r2SCAN+rVV10//rev-vdW-DF2 predicts that Cu(CH3C(O)CHC(CH2)O)* → Cu* + CH3C(O)CHC(CH2)O* on Cu(111) (remark: this method puts whole depositions too far uphill) has a ΔE of reaction with adsorbates at infinite separation of 0.40 eV.